Computed values

## aluminum segregated at the Ir(111)∥TiN(001) coincidence interface, Γ = 1/1.02 atoms/nm², 16:11 interface supercell, twisted by 4.3°, TiN lattice strained 3.6% and 0.3%
r2SCAN results
remark: not checked against measurements; an idealized interface, with no sites tried inside the TiN
segregation energy from a substitutional site in bulk Ir (negative if bound) (most stable site): -0.17 eV